[r²SCAN] Y2Ga9Al in P4/mmm: hyperbolic window width = 0.00 eV, mean imaginary part of the interband dielectric function from 800 to 2500 nm = 84
[r²SCAN] CaZn11Ge in C2/m: hyperbolic window width = 0.00 eV, mean imaginary part of the interband dielectric function from 800 to 2500 nm = 78